DFT results

| Compound | Space group | Method | Energy per atom referenced to the P-6m2-ordered phase with 25% unlike pairs [meV atom⁻¹] |
|---|---|---|---|
| ordered TaAs0.5P0.5 | Imm2 | PET-OMAD-S (machine-learned potential) | 22.51 |